Relaxed structures from a DFT study of Zn on Ga's site next to Zr on Ga's site in Ga2O3 (C2/m)

They can include metastable forms and reference structures, such as a clean host or a free molecule. Learned potentials proposed many of the starting structures, and made any amorphous part.

A periodic cell (Ga66O102ZnZr, charge +1, net moment 1 μB), relaxed in HSE06:
170
Lattice="-3.3664 -4.563 -11.2802 -1.3865 -12.168 5.6401 -10.8923 6.084 -5.6401" pbc="T T T"
Ga -13.553 1.523 -15.259
O -13.136 -4.572 -13.5
O -13.114 -1.506 -13.5
O -13.095 1.522 -13.484
Ga -10.186 -3.04 -12.964
Ga -10.203 -0.011 -12.943
O -9.222 -4.568 -12.63
O -9.216 -1.525 -12.625
Ga -13.459 -6.101 -12.351
Ga -13.468 -3.017 -12.369
Ga -13.455 0.012 -12.332
O -11.553 -6.111 -11.676
O -11.56 -3.024 -11.698
O -5.407 -4.557 -11.645
O -11.546 0.005 -11.639
O -13.594 -7.598 -10.921
O -7.44 -6.093 -10.931
O -13.673 -4.569 -10.927
O -7.447 -3.031 -10.922
O -13.606 -1.511 -10.927
Ga -11.714 -1.439 -10.258
Ga -11.723 -10.675 -10.233
Ga -11.702 -7.681 -10.247
Ga -5.559 -6.081 -10.242
Ga -5.559 -3.043 -10.236
Ga -11.708 1.561 -10.237
Zr -11.702 -4.545 -10.121
O -9.792 -7.595 -9.898
O -3.655 -6.074 -9.916
O -9.675 -4.563 -9.884
O -9.803 -1.521 -9.857
O -9.799 1.535 -9.909
Ga -8.814 -9.133 -9.616
Ga -8.718 -6.124 -9.597
Ga -8.73 -2.998 -9.595
Ga -8.815 0.016 -9.62
O -12.057 -12.187 -9.072
O -12.056 -9.157 -9.074
O -5.909 -7.601 -9.081
O -5.922 -4.56 -9.08
O -12.059 -2.914 -9.079
O -5.925 -1.53 -9.068
O -12.028 0.035 -9.059
O -12.053 3.064 -9.071
O -12.057 -6.189 -9.004
O -8.355 -12.173 -7.842
O -8.332 -9.143 -7.848
O -8.286 -6.113 -7.831
O -8.358 -3.011 -7.814
O -8.384 -0.005 -7.835
Ga -5.454 -13.687 -7.274
Ga -5.459 -10.643 -7.297
Ga -11.591 -9.153 -7.3
Ga -5.465 -7.595 -7.303
Ga -5.458 -4.561 -7.304
Ga -5.415 -1.523 -7.308
Ga -11.656 0.078 -7.283
Ga -11.586 3.071 -7.299
Ga -11.552 -6.133 -7.206
Zn -11.644 -3.071 -7.204
O -10.551 -4.632 -7.077
O -4.46 -12.164 -7.038
O -10.6 -10.665 -7.008
O -4.476 -9.117 -7.019
O -10.575 -7.657 -6.996
O -4.47 -6.079 -7.016
O -4.453 -3.051 -7.012
O -10.605 1.547 -7.003
O -10.595 4.581 -7.011
O -10.602 -1.434 -6.804
Ga -8.683 -13.691 -6.688
Ga -8.686 -10.654 -6.684
Ga -8.668 -7.626 -6.678
Ga -8.691 -4.58 -6.688
Ga -2.543 -3.039 -6.686
Ga -8.686 1.534 -6.687
Ga -8.586 -1.508 -6.642
O -6.799 -13.688 -5.993
O -6.797 -10.656 -6.001
O -12.934 -9.125 -6.004
O -6.793 -7.613 -5.994
O -12.942 -6.09 -5.986
O -6.797 -4.56 -6.004
O -6.75 -1.513 -5.996
O -6.793 1.522 -6.01
O -8.856 -12.17 -5.268
O -8.846 -9.137 -5.273
O -8.844 -6.092 -5.271
O -2.703 -4.566 -5.272
O -8.823 -3.035 -5.281
O -2.708 -1.525 -5.278
O -8.813 0.011 -5.269
O -8.85 3.041 -5.284
Ga -6.976 -12.177 -4.589
Ga -6.971 -9.126 -4.587
Ga -13.105 -7.584 -4.584
Ga -6.96 -6.089 -4.59
Ga -6.938 -3.057 -4.589
Ga -6.934 0.003 -4.587
Ga -6.962 3.036 -4.604
O -11.134 -1.512 -4.489
O -5.037 -15.21 -4.267
O -5.061 -12.191 -4.281
O -5.061 -9.111 -4.272
O -11.187 -7.594 -4.271
O -5.046 -6.083 -4.27
O -11.185 -4.56 -4.298
O -5.035 -3.047 -4.265
O -5.041 -0.006 -4.257
O -11.18 1.524 -4.279
Ga -4.047 -13.693 -3.978
Ga -4.135 -10.65 -3.975
Ga -10.196 -9.112 -3.984
Ga -4.056 -7.601 -3.977
Ga -10.193 -6.078 -3.982
Ga -4.051 -4.568 -3.979
Ga -10.181 -3.057 -4.018
Ga -4.047 -1.526 -3.982
Ga -10.173 0.021 -4.003
Ga -10.198 3.052 -3.996
O -7.29 -10.653 -3.432
O -7.306 -7.606 -3.43
O -7.301 -4.564 -3.435
O -7.291 -1.526 -3.443
O -7.298 1.518 -3.442
O -3.6 -13.687 -2.204
O -3.582 -10.646 -2.225
O -9.736 -9.122 -2.21
O -3.612 -7.601 -2.2
O -9.734 -6.077 -2.209
O -3.593 -4.571 -2.203
O -9.77 -3.036 -2.237
O -3.597 -1.523 -2.206
O -3.606 1.52 -2.203
Ga -6.834 -10.647 -1.657
Ga -6.839 -7.61 -1.66
Ga -6.838 -4.563 -1.665
Ga -6.82 -1.534 -1.679
O -5.837 -12.163 -1.379
O -5.847 -9.128 -1.37
O -5.865 -6.083 -1.369
O -11.985 -4.556 -1.359
O -5.843 -3.05 -1.366
Ga -10.071 -7.601 -1.054
Ga -10.079 -4.567 -1.058
Ga -3.924 -3.048 -1.052
Ga -3.928 -0.003 -1.053
Ga -3.929 -12.164 -1.045
Ga -3.939 -9.127 -1.045
Ga -3.965 -6.083 -1.04
O -8.185 -7.608 -0.363
O -2.076 -6.073 -0.359
O -8.189 -4.559 -0.373
O -2.037 -3.044 -0.366
O -2.14 -9.121 -0.268
O -4.121 -10.67 0.363
O -4.143 -7.573 0.374
O -10.233 -6.085 0.361
O -4.103 -4.557 0.371
Ga -2.271 -7.62 1.038
Ga -2.212 -4.56 1.05
Ga -2.229 -10.623 1.061
O -6.443 -9.132 1.38
O -6.452 -6.079 1.377
Ga -5.447 -10.649 1.661
Ga -5.473 -7.603 1.671
O -2.548 -12.149 2.213
O -2.538 -9.11 2.241
O -2.503 -6.097 2.197
Ga -2.082 -12.155 3.983

A periodic cell (Ga66O102ZnZr), relaxed in HSE06:
170
Lattice="-3.3664 -4.563 -11.2802 -1.3865 -12.168 5.6401 -10.8923 6.084 -5.6401" pbc="T T T"
Ga -13.552 1.521 -15.259
O -13.103 -4.565 -13.492
O -13.094 -1.527 -13.489
O -13.104 1.522 -13.483
Ga -10.211 -3.047 -12.948
Ga -10.204 -0.007 -12.94
O -9.22 -1.532 -12.651
O -9.213 -4.561 -12.642
Ga -13.444 -6.082 -12.33
Ga -13.452 -3.044 -12.335
Ga -13.431 -0.005 -12.331
O -11.546 -6.082 -11.656
O -11.554 -3.048 -11.652
O -5.404 -4.56 -11.639
O -11.554 -0.004 -11.648
O -7.451 -6.081 -10.954
O -13.603 -7.612 -10.927
O -13.613 -4.563 -10.928
O -7.458 -3.049 -10.93
O -13.608 -1.524 -10.924
Ga -11.728 -4.559 -10.259
Ga -11.728 -1.508 -10.25
Ga -11.719 -10.658 -10.232
Ga -11.719 -7.624 -10.246
Ga -5.566 -6.083 -10.227
Ga -5.557 -3.039 -10.238
Ga -11.717 1.526 -10.233
O -9.808 -7.638 -9.93
O -3.653 -6.079 -9.908
O -9.809 -4.557 -9.897
O -9.818 -1.5 -9.928
O -9.813 1.521 -9.904
Ga -8.832 -6.111 -9.731
Ga -8.828 -3.013 -9.691
Ga -8.805 -9.16 -9.624
Ga -8.811 0.012 -9.63
O -12.064 -12.177 -9.07
O -12.069 -9.141 -9.086
O -5.896 -7.598 -9.069
O -12.086 -6.085 -9.122
O -5.893 -4.553 -9.069
O -12.074 -3.032 -9.103
O -5.901 -1.526 -9.077
O -12.065 0.004 -9.078
O -12.056 3.047 -9.072
O -8.284 -6.079 -7.989
O -8.281 -9.258 -7.9
O -8.368 -2.953 -7.902
O -8.363 0.026 -7.85
O -8.352 -12.198 -7.842
Ga -5.45 -13.688 -7.296
Ga -5.458 -10.649 -7.301
Ga -11.595 -9.131 -7.309
Ga -5.468 -7.607 -7.28
Ga -11.705 -6.125 -7.339
Ga -5.368 -4.556 -7.31
Ga -11.678 -3.006 -7.326
Ga -5.45 -1.515 -7.304
Ga -11.602 0.01 -7.305
Ga -11.593 3.046 -7.3
O -10.673 -7.587 -7.051
O -10.727 -4.568 -7.059
O -4.459 -12.17 -7.018
O -10.61 -10.654 -7.015
O -4.467 -9.129 -7.018
O -4.441 -6.097 -7.016
O -4.432 -3.016 -7.013
O -10.622 -1.526 -7.025
O -10.609 1.524 -7.011
O -10.603 4.564 -7.008
Ga -8.686 -13.697 -6.687
Ga -8.683 -10.664 -6.684
Zn -8.694 -7.706 -6.728
Zr -8.704 -4.616 -6.747
Ga -2.526 -3.035 -6.684
Ga -8.706 -1.455 -6.674
Ga -8.695 1.544 -6.689
O -6.79 -13.703 -6
O -6.778 -10.68 -5.992
O -12.938 -9.134 -5.998
O -12.967 -6.077 -5.984
O -6.713 -4.533 -6.007
O -6.801 -1.516 -6.014
O -6.801 1.52 -6.004
O -6.746 -7.59 -5.94
O -8.849 -12.198 -5.274
O -2.71 -4.563 -5.28
O -8.848 -2.98 -5.254
O -2.704 -1.517 -5.276
O -8.858 0.011 -5.279
O -8.856 3.041 -5.275
O -8.834 -9.234 -5.236
O -8.832 -6.008 -5.177
Ga -6.95 -12.169 -4.595
Ga -6.967 -9.132 -4.597
Ga -13.093 -7.606 -4.589
Ga -6.934 -6.127 -4.551
Ga -6.927 -3.024 -4.575
Ga -6.955 0.01 -4.602
Ga -6.966 3.042 -4.59
O -5.03 -15.209 -4.265
O -5.032 -12.178 -4.262
O -5.041 -9.134 -4.252
O -11.177 -7.61 -4.273
O -11.18 -4.554 -4.289
O -5.024 -3.033 -4.269
O -11.188 -1.516 -4.28
O -5.044 0.001 -4.269
O -11.186 1.526 -4.276
O -5.025 -6.087 -4.248
Ga -4.04 -13.691 -3.974
Ga -4.055 -10.652 -3.974
Ga -10.186 -9.136 -3.986
Ga -4.051 -7.617 -3.976
Ga -4.046 -4.562 -3.981
Ga -10.207 -3.028 -3.966
Ga -4.043 -1.512 -3.985
Ga -10.207 0.006 -3.981
Ga -10.2 3.043 -3.978
Ga -10.215 -6.086 -3.949
O -7.275 -10.663 -3.425
O -7.304 -7.624 -3.403
O -7.254 -4.554 -3.44
O -7.284 -1.508 -3.44
O -7.302 1.517 -3.44
O -3.568 -13.678 -2.201
O -3.589 -10.647 -2.196
O -9.747 -9.117 -2.203
O -3.59 -7.612 -2.198
O -9.743 -6.081 -2.187
O -3.588 -4.563 -2.208
O -9.731 -3.041 -2.204
O -3.58 -1.519 -2.216
O -3.591 1.515 -2.21
Ga -6.839 -10.647 -1.656
Ga -6.827 -4.557 -1.656
Ga -6.835 -1.516 -1.667
Ga -6.837 -7.606 -1.637
O -5.85 -12.167 -1.359
O -5.853 -9.128 -1.351
O -5.845 -6.083 -1.373
O -11.985 -4.562 -1.375
O -5.84 -3.032 -1.375
Ga -3.92 -3.045 -1.06
Ga -3.92 -0.003 -1.064
Ga -3.949 -12.165 -1.033
Ga -3.951 -9.124 -1.034
Ga -10.078 -7.604 -1.041
Ga -3.932 -6.083 -1.045
Ga -10.074 -4.56 -1.04
O -2.067 -9.114 -0.352
O -8.191 -7.612 -0.356
O -2.047 -6.084 -0.367
O -8.183 -4.564 -0.374
O -2.04 -3.038 -0.361
O -4.105 -10.641 0.373
O -4.106 -7.6 0.372
O -10.236 -6.088 0.364
O -4.095 -4.56 0.353
Ga -2.213 -10.644 1.057
Ga -2.215 -7.6 1.05
Ga -2.212 -4.558 1.054
O -6.448 -6.104 1.345
O -6.442 -9.128 1.376
Ga -5.451 -10.643 1.662
Ga -5.451 -7.609 1.669
O -2.531 -12.167 2.211
O -2.539 -9.125 2.209
O -2.525 -6.087 2.199
Ga -2.081 -12.166 3.987

A periodic cell (Ga66O102ZnZr, charge +1, net moment 1 μB), relaxed in DD-r2SCAN (26.5% exact exchange):
170
Lattice="-3.3153 -4.5262 -11.2031 -1.3831 -12.0698 5.6015 -10.7797 6.0349 -5.6015" pbc="T T T"
Ga -13.393 1.51 -15.156
O -12.975 -4.533 -13.404
O -12.96 -1.494 -13.409
O -12.939 1.511 -13.394
Ga -10.072 -3.016 -12.876
Ga -10.087 -0.011 -12.859
O -9.113 -4.532 -12.547
O -9.106 -1.513 -12.538
Ga -13.31 -6.053 -12.269
Ga -13.32 -2.993 -12.285
Ga -13.307 0.013 -12.252
O -11.421 -6.068 -11.59
O -5.333 -4.521 -11.562
O -11.427 -2.99 -11.612
O -11.414 0.008 -11.563
O -7.352 -6.045 -10.862
O -13.532 -4.533 -10.858
O -7.36 -3.005 -10.853
O -13.465 -1.496 -10.862
O -13.449 -7.54 -10.85
Ga -11.592 -10.591 -10.166
Ga -11.574 -7.622 -10.177
Ga -5.489 -6.031 -10.173
Ga -5.489 -3.018 -10.167
Ga -11.589 -1.427 -10.2
Ga -11.582 1.553 -10.179
Zr -11.574 -4.511 -10.044
O -9.681 -7.533 -9.827
O -3.605 -6.027 -9.846
O -9.556 -4.526 -9.814
O -9.699 -1.507 -9.772
O -9.692 1.523 -9.839
Ga -8.709 0.019 -9.554
Ga -8.707 -9.061 -9.549
Ga -8.608 -6.077 -9.528
Ga -8.62 -2.971 -9.528
O -11.935 -12.09 -9.012
O -11.932 -9.088 -9.012
O -5.848 -7.538 -9.019
O -5.86 -4.523 -9.018
O -11.953 -2.879 -9.019
O -5.862 -1.518 -9.004
O -11.922 0.041 -9.017
O -11.931 3.039 -9.011
O -11.941 -6.154 -8.937
O -8.255 -12.074 -7.786
O -8.232 -9.068 -7.793
O -8.186 -6.062 -7.774
O -8.249 -2.987 -7.761
O -8.272 -0.003 -7.784
Ga -11.472 -9.08 -7.252
Ga -5.407 -7.533 -7.253
Ga -5.403 -4.523 -7.255
Ga -5.349 -1.509 -7.259
Ga -11.57 0.104 -7.259
Ga -11.469 3.052 -7.252
Ga -5.395 -13.576 -7.223
Ga -5.402 -10.557 -7.246
Ga -11.436 -6.089 -7.155
Zn -11.549 -3.062 -7.163
O -4.408 -12.066 -6.987
O -10.484 -10.58 -6.963
O -4.422 -9.043 -6.975
O -4.417 -6.029 -6.973
O -10.44 -4.594 -7.044
O -4.398 -3.028 -6.968
O -10.495 1.533 -6.965
O -10.479 4.547 -6.966
O -10.459 -7.598 -6.949
O -10.48 -1.418 -6.869
Ga -8.587 -13.581 -6.642
Ga -8.59 -10.568 -6.637
Ga -8.572 -7.563 -6.63
Ga -8.598 -4.54 -6.64
Ga -2.508 -3.014 -6.642
Ga -8.469 -1.495 -6.599
Ga -8.595 1.519 -6.64
O -6.72 -10.57 -5.953
O -12.798 -9.049 -5.962
O -6.722 -4.52 -5.957
O -6.719 1.506 -5.962
O -6.722 -13.578 -5.945
O -6.716 -7.551 -5.947
O -12.807 -6.04 -5.94
O -6.663 -1.501 -5.948
O -8.744 -3.001 -5.254
O -8.761 3.013 -5.253
O -8.766 -12.073 -5.235
O -8.756 -9.063 -5.24
O -8.756 -6.04 -5.24
O -2.673 -4.525 -5.245
O -2.677 -1.512 -5.246
O -8.736 -0.002 -5.244
Ga -6.903 -12.079 -4.557
Ga -6.898 -9.052 -4.555
Ga -12.976 -7.522 -4.552
Ga -6.887 -6.04 -4.559
Ga -6.869 -3.033 -4.556
Ga -6.867 0.003 -4.554
Ga -6.889 3.01 -4.574
O -11.041 -1.503 -4.416
O -11.075 -4.523 -4.266
O -4.984 -15.088 -4.235
O -5.009 -12.093 -4.244
O -5.008 -9.036 -4.238
O -11.077 -7.531 -4.238
O -4.992 -6.033 -4.237
O -4.983 -3.024 -4.229
O -4.99 -0.006 -4.223
O -11.07 1.508 -4.247
Ga -3.995 -13.583 -3.951
Ga -10.089 -9.038 -3.956
Ga -10.085 -6.027 -3.953
Ga -3.998 -4.532 -3.951
Ga -10.087 -3.021 -3.985
Ga -3.998 -1.513 -3.955
Ga -10.082 0.005 -3.971
Ga -10.091 3.022 -3.969
Ga -4.086 -10.563 -3.946
Ga -4.003 -7.539 -3.949
O -7.224 -10.567 -3.406
O -7.24 -7.544 -3.406
O -7.237 -4.528 -3.412
O -7.226 -1.515 -3.419
O -7.234 1.505 -3.419
O -3.556 -13.576 -2.189
O -3.531 -10.557 -2.209
O -9.635 -9.05 -2.194
O -3.564 -7.538 -2.184
O -9.628 -6.029 -2.194
O -3.539 -4.538 -2.187
O -9.66 -3.016 -2.218
O -3.551 -1.512 -2.192
O -3.562 1.506 -2.188
Ga -6.776 -7.549 -1.65
Ga -6.776 -4.528 -1.655
Ga -6.757 -1.525 -1.668
Ga -6.774 -10.561 -1.644
O -5.775 -12.061 -1.372
O -5.787 -9.055 -1.362
O -5.804 -6.035 -1.363
O -11.866 -4.519 -1.353
O -5.782 -3.028 -1.361
Ga -3.886 -12.064 -1.038
Ga -3.897 -9.051 -1.031
Ga -9.971 -7.54 -1.046
Ga -3.924 -6.038 -1.026
Ga -9.979 -4.53 -1.05
Ga -3.882 -3.025 -1.045
Ga -3.888 -0.005 -1.045
O -8.103 -7.55 -0.358
O -2.047 -6.028 -0.353
O -8.106 -4.527 -0.365
O -2.012 -3.02 -0.361
O -2.114 -9.047 -0.257
O -4.084 -10.584 0.356
O -4.098 -7.514 0.37
O -10.138 -6.038 0.354
O -4.066 -4.522 0.363
Ga -2.231 -7.56 1.047
Ga -2.194 -4.523 1.046
Ga -2.212 -10.538 1.058
O -6.385 -9.059 1.375
O -6.391 -6.032 1.37
Ga -5.393 -10.564 1.651
Ga -5.412 -7.544 1.66
O -2.538 -12.053 2.2
O -2.541 -9.042 2.232
O -2.505 -6.043 2.187
Ga -2.075 -12.055 3.956

A periodic cell (Ga66O102ZnZr), relaxed in DD-r2SCAN (26.5% exact exchange):
170
Lattice="-3.3153 -4.5262 -11.2031 -1.3831 -12.0698 5.6015 -10.7797 6.0349 -5.6015" pbc="T T T"
Ga -13.393 1.508 -15.154
O -12.948 -4.529 -13.399
O -12.939 -1.516 -13.397
O -12.952 1.509 -13.391
Ga -10.097 -3.023 -12.86
Ga -10.089 -0.007 -12.851
O -9.102 -4.525 -12.555
O -9.109 -1.52 -12.567
Ga -13.294 -6.033 -12.244
Ga -13.303 -3.02 -12.249
Ga -13.282 -0.007 -12.246
O -11.414 -6.033 -11.571
O -5.331 -4.524 -11.555
O -11.421 -3.025 -11.568
O -11.423 -0.004 -11.565
O -13.46 -7.551 -10.856
O -7.364 -6.032 -10.881
O -13.469 -4.527 -10.857
O -7.37 -3.025 -10.859
O -13.464 -1.513 -10.854
Ga -11.593 -10.572 -10.162
Ga -11.594 -7.564 -10.176
Ga -5.499 -6.035 -10.156
Ga -11.601 -4.523 -10.188
Ga -5.489 -3.015 -10.167
Ga -11.602 -1.495 -10.182
Ga -11.592 1.513 -10.164
O -9.702 -7.578 -9.86
O -9.712 -1.486 -9.859
O -3.604 -6.03 -9.838
O -9.701 -4.521 -9.819
O -9.707 1.509 -9.832
Ga -8.728 -6.065 -9.663
Ga -8.7 -9.086 -9.556
Ga -8.725 -2.987 -9.627
Ga -8.707 0.012 -9.563
O -11.967 -6.037 -9.06
O -11.942 -12.079 -9.007
O -11.949 -9.068 -9.022
O -5.832 -7.539 -9.009
O -5.83 -4.516 -9.005
O -11.955 -3.007 -9.042
O -5.838 -1.514 -9.014
O -11.945 0.003 -9.016
O -11.936 3.021 -9.01
O -8.175 -6.045 -7.936
O -8.262 -2.919 -7.853
O -8.25 -12.101 -7.788
O -8.179 -9.186 -7.844
O -8.263 0.028 -7.797
Ga -5.4 -10.564 -7.251
Ga -11.477 -9.059 -7.258
Ga -11.594 -6.077 -7.29
Ga -5.306 -4.521 -7.259
Ga -11.567 -2.978 -7.277
Ga -5.392 -1.503 -7.254
Ga -11.485 0.01 -7.256
Ga -11.476 3.021 -7.25
Ga -5.391 -13.578 -7.246
Ga -5.411 -7.548 -7.232
O -4.404 -12.072 -6.973
O -10.494 -10.57 -6.968
O -4.412 -9.056 -6.974
O -10.561 -7.524 -7.005
O -4.386 -6.051 -6.971
O -10.626 -4.531 -7.014
O -4.377 -2.991 -6.968
O -10.509 -1.514 -6.98
O -10.495 1.512 -6.966
O -10.49 4.527 -6.963
Zn -8.6 -7.645 -6.676
Zr -8.612 -4.579 -6.708
Ga -8.59 -13.587 -6.641
Ga -8.587 -10.579 -6.636
Ga -2.49 -3.011 -6.638
Ga -8.611 -1.441 -6.628
Ga -8.6 1.533 -6.642
O -6.713 -13.593 -5.955
O -12.803 -9.061 -5.953
O -6.633 -4.497 -5.957
O -6.725 -1.503 -5.968
O -6.725 1.508 -5.958
O -6.7 -10.596 -5.946
O -6.667 -7.532 -5.894
O -12.834 -6.029 -5.937
O -8.759 -12.101 -5.241
O -8.745 -9.162 -5.203
O -2.679 -4.526 -5.248
O -8.757 -2.954 -5.221
O -2.674 -1.505 -5.243
O -8.768 0.012 -5.246
O -8.766 3.016 -5.242
O -8.742 -5.971 -5.147
Ga -6.878 -12.072 -4.563
Ga -6.894 -9.06 -4.565
Ga -12.965 -7.546 -4.557
Ga -6.884 0.009 -4.57
Ga -6.895 3.018 -4.559
Ga -6.862 -6.079 -4.52
Ga -6.856 -3 -4.543
O -11.069 -4.519 -4.257
O -4.978 -15.087 -4.233
O -4.979 -12.081 -4.228
O -4.988 -9.062 -4.218
O -11.069 -7.55 -4.24
O -4.973 -6.039 -4.214
O -4.972 -3.009 -4.235
O -11.078 -1.504 -4.248
O -4.992 0.001 -4.235
O -11.075 1.512 -4.245
Ga -10.08 -9.062 -3.958
Ga -3.997 -4.526 -3.952
Ga -3.994 -1.5 -3.956
Ga -10.099 0.005 -3.953
Ga -3.99 -13.581 -3.945
Ga -4.004 -10.568 -3.945
Ga -4.001 -7.556 -3.948
Ga -10.108 -6.04 -3.922
Ga -10.099 -3.004 -3.937
Ga -10.093 3.018 -3.95
O -7.209 -10.578 -3.401
O -7.237 -7.564 -3.378
O -7.189 -4.518 -3.415
O -7.217 -1.496 -3.415
O -7.235 1.504 -3.415
O -3.522 -13.567 -2.185
O -3.542 -10.562 -2.18
O -9.643 -9.043 -2.188
O -3.544 -7.552 -2.182
O -9.639 -6.033 -2.173
O -3.542 -4.527 -2.192
O -9.627 -3.017 -2.189
O -3.535 -1.507 -2.2
O -3.545 1.502 -2.194
Ga -6.772 -1.504 -1.655
Ga -6.778 -10.561 -1.644
Ga -6.775 -7.546 -1.625
Ga -6.765 -4.521 -1.644
O -5.792 -12.069 -1.352
O -5.786 -6.035 -1.365
O -11.867 -4.525 -1.368
O -5.781 -3.008 -1.367
O -5.794 -9.056 -1.343
Ga -3.879 -3.021 -1.052
Ga -3.88 -0.003 -1.055
Ga -3.911 -12.067 -1.023
Ga -3.912 -9.051 -1.025
Ga -9.98 -7.543 -1.033
Ga -3.892 -6.035 -1.037
Ga -9.976 -4.525 -1.033
O -2.025 -6.035 -0.36
O -8.104 -4.528 -0.367
O -2.018 -3.014 -0.355
O -2.047 -9.041 -0.344
O -8.111 -7.551 -0.35
O -4.06 -4.523 0.348
O -4.071 -10.555 0.368
O -4.071 -7.539 0.366
O -10.143 -6.04 0.358
Ga -2.196 -10.56 1.05
Ga -2.198 -7.54 1.044
Ga -2.195 -4.523 1.046
O -6.391 -6.054 1.341
O -6.386 -9.054 1.37
Ga -5.398 -10.557 1.652
Ga -5.397 -7.547 1.659
O -2.52 -12.07 2.198
O -2.527 -9.053 2.195
O -2.512 -6.039 2.185
Ga -2.074 -12.069 3.961

A periodic cell (Ga66O102ZnZr, charge +1, net moment 1 μB), relaxed in r2SCAN:
170
Lattice="-3.3555 -4.5596 -11.2827 -1.3864 -12.1589 5.6413 -10.8701 6.0794 -5.6413" pbc="T T T"
Ga -13.517 1.521 -15.261
O -13.078 -4.565 -13.493
O -13.067 -1.505 -13.501
O -13.051 1.523 -13.488
Ga -10.172 -3.039 -12.965
Ga -10.184 -0.01 -12.95
O -9.199 -4.565 -12.641
O -9.195 -1.524 -12.63
Ga -13.434 -3.014 -12.363
Ga -13.423 -6.095 -12.347
Ga -13.426 0.013 -12.338
O -11.524 -6.109 -11.663
O -11.53 -3.016 -11.683
O -5.389 -4.555 -11.644
O -11.519 0.009 -11.639
O -13.568 -7.596 -10.928
O -7.424 -6.09 -10.943
O -13.647 -4.566 -10.933
O -7.431 -3.028 -10.936
O -13.583 -1.507 -10.936
Ga -11.691 -1.435 -10.26
Ga -11.694 -10.667 -10.237
Ga -11.674 -7.676 -10.25
Ga -5.545 -6.077 -10.247
Ga -5.545 -3.042 -10.242
Ga -11.687 1.56 -10.24
Zr -11.678 -4.54 -10.086
O -9.768 -7.59 -9.895
O -3.646 -6.071 -9.914
O -9.646 -4.559 -9.888
O -9.782 -1.52 -9.851
O -9.78 1.533 -9.907
Ga -8.785 -9.128 -9.618
Ga -8.689 -6.121 -9.597
Ga -8.697 -2.996 -9.595
Ga -8.788 0.018 -9.621
O -12.048 -12.177 -9.075
O -12.045 -9.153 -9.077
O -5.913 -7.596 -9.086
O -5.927 -4.557 -9.085
O -12.064 -2.895 -9.067
O -5.93 -1.53 -9.073
O -12.027 0.04 -9.068
O -12.046 3.061 -9.075
O -12.053 -6.203 -8.997
O -8.319 -12.164 -7.846
O -8.297 -9.136 -7.85
O -8.253 -6.108 -7.832
O -8.309 -3.016 -7.818
O -8.331 0.003 -7.841
Ga -5.444 -13.677 -7.282
Ga -5.452 -10.634 -7.302
Ga -11.573 -9.145 -7.305
Ga -5.457 -7.59 -7.31
Ga -5.455 -4.558 -7.31
Ga -5.42 -1.522 -7.311
Ga -11.612 0.057 -7.294
Ga -11.567 3.062 -7.306
Ga -11.533 -6.126 -7.203
Zn -11.597 -3.03 -7.201
O -4.445 -12.155 -7.05
O -10.532 -4.619 -7.109
O -10.576 -10.656 -7.014
O -4.462 -9.111 -7.027
O -10.551 -7.651 -7
O -4.46 -6.074 -7.025
O -4.448 -3.048 -7.02
O -10.577 1.543 -7.014
O -10.572 4.575 -7.019
O -10.553 -1.434 -6.866
Ga -8.663 -13.681 -6.694
Ga -8.666 -10.646 -6.688
Ga -8.648 -7.62 -6.681
Ga -8.675 -4.577 -6.691
Ga -2.54 -3.037 -6.689
Ga -8.593 -1.506 -6.652
Ga -8.667 1.535 -6.688
O -6.781 -13.678 -5.991
O -6.779 -10.649 -5.996
O -12.907 -9.116 -6.001
O -6.776 -7.608 -5.99
O -12.916 -6.084 -5.98
O -6.782 -4.557 -5.999
O -6.746 -1.513 -5.992
O -6.777 1.521 -6.002
O -8.841 -12.162 -5.278
O -8.831 -9.131 -5.281
O -8.833 -6.087 -5.281
O -2.703 -4.56 -5.283
O -8.82 -3.036 -5.289
O -2.708 -1.523 -5.287
O -8.807 0.013 -5.274
O -8.835 3.041 -5.29
Ga -6.963 -12.168 -4.591
Ga -6.958 -9.118 -4.589
Ga -13.083 -7.581 -4.584
Ga -6.948 -6.083 -4.592
Ga -6.932 -3.051 -4.593
Ga -6.928 0.002 -4.588
Ga -6.949 3.033 -4.602
O -11.131 -1.514 -4.408
O -5.029 -15.2 -4.266
O -5.053 -12.184 -4.281
O -5.053 -9.103 -4.27
O -11.168 -7.59 -4.267
O -5.038 -6.078 -4.267
O -11.164 -4.56 -4.298
O -5.031 -3.044 -4.263
O -5.036 -0.006 -4.257
O -11.159 1.522 -4.272
Ga -4.034 -13.685 -3.976
Ga -4.125 -10.642 -3.975
Ga -10.171 -9.106 -3.982
Ga -4.043 -7.594 -3.976
Ga -10.168 -6.077 -3.978
Ga -4.04 -4.563 -3.979
Ga -10.156 -3.059 -4.004
Ga -4.037 -1.524 -3.982
Ga -10.148 0.021 -3.99
Ga -10.173 3.048 -3.992
O -7.293 -10.645 -3.434
O -7.309 -7.599 -3.432
O -7.307 -4.56 -3.438
O -7.3 -1.525 -3.442
O -7.303 1.517 -3.441
O -3.58 -13.678 -2.204
O -3.559 -10.641 -2.227
O -9.698 -9.114 -2.21
O -3.588 -7.596 -2.201
O -9.698 -6.074 -2.208
O -3.57 -4.566 -2.206
O -9.726 -3.038 -2.228
O -3.573 -1.522 -2.21
O -3.582 1.518 -2.208
Ga -6.829 -10.639 -1.659
Ga -6.829 -7.604 -1.665
Ga -6.828 -4.561 -1.671
Ga -6.816 -1.533 -1.678
O -5.83 -12.155 -1.386
O -5.833 -9.122 -1.376
O -5.848 -6.079 -1.376
O -11.96 -4.554 -1.37
O -5.831 -3.047 -1.372
Ga -10.051 -7.596 -1.054
Ga -10.059 -4.566 -1.054
Ga -3.916 -3.046 -1.056
Ga -3.921 -0.004 -1.058
Ga -3.924 -12.156 -1.048
Ga -3.925 -9.121 -1.048
Ga -3.948 -6.079 -1.044
O -8.165 -7.603 -0.358
O -2.056 -6.076 -0.357
O -8.168 -4.561 -0.367
O -2.029 -3.043 -0.362
O -2.118 -9.116 -0.269
O -4.115 -10.659 0.353
O -4.133 -7.573 0.365
O -10.218 -6.081 0.354
O -4.095 -4.557 0.361
Ga -2.263 -7.611 1.04
Ga -2.206 -4.557 1.045
Ga -2.225 -10.62 1.058
O -6.434 -9.125 1.385
O -6.438 -6.076 1.381
Ga -5.434 -10.643 1.661
Ga -5.454 -7.599 1.67
O -2.563 -12.142 2.212
O -2.559 -9.107 2.238
O -2.527 -6.088 2.198
Ga -2.085 -12.149 3.979
